formula  space group  case  theory  remark  result
ligand-dissociation step W(CH3C(CH2)(CH3)N)* ⟶ W* + CH3C(CH2)(CH3)N* at the W(110) surface  -  -  harmonic transition-state theory on optB88-vdW//rev-vdW-DF2  the same calculation in rev-vdW-DF2 missed its lab check on barriers; the saddle is mainly another motion than the bond's breaking  log10 of the forward rate constant in s⁻¹ at 200 °C 10.8; log10 of the forward rate constant in s⁻¹ at 300 °C 11.1; log10 of the forward rate constant in s⁻¹ at 400 °C 11.4; log10 of the reverse rate constant in s⁻¹ at 300 °C, per site at unit coverages 9.5
shorted thin-film capacitor of wurtzite-structured Al0.67Sc0.33N(0001) with Si-terminated NiSi2(111) as top and bottom electrodes  -  8 cation planes thick, ordered alloy with zigzag chains of the rarer cation, fluorite-type NiSi2 strained to fit the film, abrupt single-domain model, polarized from bottom to top, with one N moved from the film's outermost layer into the electrode at the bottom interface, one per 83 Å², neutral cell  PBEsol with a finer k-mesh on r²SCAN+rVV10 geometries  not checked against measurements; an electrode reconstructed; the defect is spread over several sites  reaction energy for nitrogen transfer from the film into the electrode 2.50 eV
CH2CNHCH* → CH2CNHC* + H* on Co/Si-terminated CoSi(100)  -  -  rev-vdW-DF2  not checked against measurements  reaction energy relative to isolated adsorbed species, without coadsorbate interactions 0.64 eV
process e⁻ + MoO2(NH2) → MoO2 + NH2⁻ (dissociative attachment, gas phase)  -  -  CCSD(T)//ωB97X-D3(BJ)  not checked against measurements; some of this molecule's thresholds have a large triples correction  reaction threshold energy from thermochemistry at 0 K 3.54 eV
gas-phase reaction HfCl4 + cyclo[NHSiH2NHSiH2] → Hf(cyclo[NSiH2NHSiH2])Cl3 + HCl  -  second reactant: a molecular model of a silazane ring of two Si; surface modeled: silicon nitride  ωB97M-V//ωB97X-D3(BJ)  -  Eckart tunneling coefficient of the highest-lying transition state at 100 °C 1; Eckart tunneling coefficient of the highest-lying transition state at 200 °C 1; Eckart tunneling coefficient of the highest-lying transition state at 300 °C 1; Eckart tunneling coefficient of the highest-lying transition state at 400 °C 1
Sc adatom on a free-standing 1H-WSe2 monolayer with a V_Se2 column vacancy (top and bottom Se of the same column missing)  -  adsorbed state, relaxed  r²SCAN+rVV10  this method missed its lab check  perpendicular distance from the mid-plane of the sheet 2.15 Å
melt-quenched amorphous InGaZnO4 (quench rate 3 K/ps)  -  In atom (neighbours O at 2.06, 2.15, 2.17, 2.18, 2.42 and 2.50 Å; nearest metal In at 3.11 Å; 3.95 Å from the defect) at an O vacancy (charge +1; the missing O was bonded to 2 In, 1 Ga and 1 Zn; nearest metals Ga at 1.5 Å, Zn at 2.0 Å, In at 2.1 Å, In at 2.6 Å and Zn at 3.3 Å)  LAK on r²SCAN geometries  a learned potential made the glass; this form is never the stable one in HSE06  atomic s spin population ρs in the PAW sphere 0.003 electrons; p-electron spin moment of the atom within its PAW sphere 0.002 electrons; local d spin magnetization in the PAW sphere 0.002 electrons
AlHI2 adsorbed on Al/Sc-terminated Al3Sc(111)  -  -  rev-vdW-DF2  some starts fell apart, so it may be short-lived  shortest Al-Al bond length at the adsorbate/surface interface 2.65 Å; nearest surface Sc distance from adsorbate Al 3.08 Å; nearest surface Sc distance from adsorbate I 3.00 Å; nearest surface Al distance from adsorbate I 3.21 Å; internal Al-H bond length of the adsorbate 1.59 Å; length of the longest Al-I bond within the adsorbed species 2.83 Å
HfSiO4  I41/amd  vacancy of Si, charge -2, spin 1, about C2 symmetry, nucleus: O with 2 Hf at 1.93 to 1.98 Å, 2.58 Å from the atom with the most spin, mean of 2 alike  r²SCAN on HSE06 geometries  this charge is never the stable one  electric quadrupole interaction constant eQV_zz/h of O-17 1.52 MHz; net unpaired spin inside the atomic Voronoi polyhedron 0.053 electrons
SiIN(C(CH3)(NCH(CH3)2))(CH(CH3)2)* → iPr-amd* + SiI* on the Ni-terminated δ-Ni2Si(100) surface (axes b < a < c)  -  iPr-amd: N,N'-diisopropylacetamidinate  harmonic transition-state theory on rev-vdW-DF2  this method missed its lab check on barriers; the surface itself rearranges; the barrier may be too low, as DFT didn't follow the whole path  log10 of the forward rate constant in s⁻¹ at 200 °C 3.9; log10 of the forward rate constant in s⁻¹ at 300 °C 5.4; log10 of the forward rate constant in s⁻¹ at 400 °C 6.4
the reaction cyclo[C(CC)CCHCCHCH]* + O* → cyclo[C(CC)CCCCHCH]* + OH* on Ru(10-11)  -  -  harmonic transition-state theory on rev-vdW-DF2  this method missed its lab check on barriers  log10(kf/s⁻¹) at 200 °C, per site at unit coverages -3.1; log10(kf/s⁻¹) at 300 °C, per site at unit coverages -0.2; log10(kf/s⁻¹) at 400 °C, per site at unit coverages 1.7; log10 of the reverse rate constant in s⁻¹ at 300 °C, per site at unit coverages 6.8
parallel-aligned MoS2 bilayer undergoing in-plane interlayer translation from AbA BcB to AbA CaC registry  -  0.5 GPa out-of-plane compression, bottom-to-top site notation, anions capitalized  rev-vdW-DF2  the same calculation in r2SCAN+rVV10 missed its lab check; sensitive to the choice of valence shells  Frenkel–Kontorova soliton width for a shear wall 3.51 nm
clean α-MoO3(010) surface  -  ligand transfer O* + Htfac → O-H* + tfac* (tfac = trifluoroacetylacetonate), which hands tfac to a top Mo atom (originally bonded to 6 O), A = 1.29 nm² per surface cell  rev-vdW-DF2//r²SCAN+rVV10  not checked against measurements; a lower path may exist; the slab may be too thin  reaction barrier with respect to the adsorbed reactant 1.48 eV; transition state energy with respect to the separated reactants 1.17 eV; reverse barrier 0.80 eV; overall barrier (largest rise from any state to a later one) 1.48 eV
LiF (100) surface  -  reaction Li* + F* + C2H6(g) → Li(C2H5)* + HF(g) at a top Li atom (originally bonded to 5 F), A = 1.18 nm² per surface cell  HSE06-D3(BJ)//r²SCAN+rVV10  not checked against measurements  reaction energy for uptake of the ligand 3.63 eV
bulk GaF3  R-3c  etch reaction GaF3(s) + HCOOH(g) → GaF2(HCOO)(g) + HF(g)  rev-vdW-DF2//r²SCAN+rVV10  only r2SCAN+rVV10 has a lab check's verdict  overall reaction energy per removed atom 1.83 eV
one Cu atom adsorbed on suspended graphene with an SW(55-77) defect  -  -  r²SCAN+rVV10  not checked against measurements  through-sheet diffusion barrier from where the atom lands 4.32 eV